| Compound | Symmetry | Theory | Density [g/cm³] | Energy above competing phases [meV/atom] | Cohesive energy [eV/atom] | States at Fermi level [per eV per atom] |
|---|---|---|---|---|---|---|
| LuB2C | P4/mbm | DFT (r2SCAN) | 8.47 | 240 | 6.47 | 0.25 |